Simulation summary

Q: What does DFT (PBEsol) give for perovskite SrTiO3 with 3 Ba for Sr in 4 formula units (lowest arrangement found, (001) film at -3% biaxial strain, space group P4mm, pseudocubic axes a ≤ b) (remark: not checked against measurements; for one orientation of the dopants)?
A: The lattice parameter along the a axis is 3.847 angstrom, the b-axis lattice constant is 3.847 angstrom, the c is 4.161 angstrom, the V/Z is 61.57 Å3 and the avg. ∠M–X–M (X = anion linking MX₆ octahedra) is 171.6 °.

Q: What does DFT-LDA give for Ruddlesden-Popper-type Sr5Ti4O13 ((001) film at +2% biaxial strain, space group Cmc21, the ideal Ruddlesden-Popper cell's axes a ≤ b) (remark: not checked against measurements)?
A: The lattice parameter along the a axis is 3.925 angstrom, the b-axis lattice constant is 3.925 angstrom, the c is 34.960 angstrom, the V/Z is 269.27 Å3 and the avg. ∠M–X–M (X = anion linking MX₆ octahedra) is 171.2 °.

Task: estimate the r2SCAN+rVV10 result for perovskite (SrTiO3)_4 containing 1 Sr-site La and 1 Ti-site Al (lowest arrangement found, (001) film clamped to the lattice of LaNiO3, space group P2, pseudocubic axes a ≤ b) (remark: not checked against measurements; for one orientation of the dopants).
Answer: lattice parameter along the a axis 3.806 angstrom, b-axis lattice constant 3.806 angstrom, c 3.929 angstrom, V/Z 56.90 Å3 and avg. ∠M–X–M (X = anion linking MX₆ octahedra) 171.4 °

Q: What does DFT (PBEsol) give for rock salt-type AlN:Mg,Hf (16.7% Mg, 16.7% Hf, relative to all cations) (zero stress, one Al32Mg8Hf8N48 special quasirandom structure (SQS)) (remark: not checked against measurements)?
A: The cell parameter a is 4.200 angstrom.